## CsKScInCl6 in R3
hybrid DFT (HSE06) results
remark: doubtful: it includes the strain energy of another functional's geometry
alloy formation enthalpy from the R-3 parent compounds Cs2ScInCl6 and K2ScInCl6: 5.703 meV per atom